DFT results

According to LAK on r²SCAN geometries, an O atom (bonded to 4 Zn; 3.90 Å from the defect) at interstitial H (charge -1; as H on metal; nearest metals Zn at 1.7 Å, Zn at 1.9 Å, Ga at 2.4 Å, Ga at 3.2 Å and Zn at 3.3 Å) in amorphous Ga-Zn oxide (Ga:Zn = 1:1) (remark: such values missed their lab check; a learned potential made the glass; usually not the lowest form at this charge) has an electric quadrupole coupling constant C_Q of the O-17 nucleus of 1.33 MHz.